Simulation summary

At the r2SCAN+rVV10 level, monoclinic PtSi$_4$As$_2$ [Cm] shows a formation enthalpy of -0.24 eV per atom.
According to PBEsol, hexagonal ReTc$_3$ [P6$_3$/mmc] has an ω$_{log}$ of 17.1 meV, a defect-free London length λ$_L$ of 34 nm, a clean-limit coherence length of 50 nm, a superconducting gap variation over the Fermi surface of 46 % and a λ × mean-squared phonon energy of 311 meV².
At the r2SCAN+rVV10 level, rhombohedral (NO$_2$)AgF$_6$ [R-3] shows an average volume per atom of 12.7 A^3/atom.
According to PBEsol, trigonal AgTeSe [P-3m1] has a formation enthalpy of 0.00 eV per atom.
At the PBEsol level, cubic CaAuSn [F-43m] shows an electrical resistivity at 300 K of 31.8 micro-ohm cm.
At the r2SCAN level, alpha-CuGaO$_2$ shows a net spin moment of 0.00 μ_B/atom.
According to G0W0@r2SCAN (with r2SCAN's spin-orbit coupling added), orthorhombic BaZnO$_2$ [Cmcm] has a computed lowest direct energy gap at the G0W0 level including spin–orbit interaction of 3.29 eV and a computed E$_g$,dir − E$_g$ (G0W0+SOC) of 0.15 eV.
According to r2SCAN+rVV10, Th3Si3Br2 [C2/m] has a formation enthalpy of -1.07 eV per atom.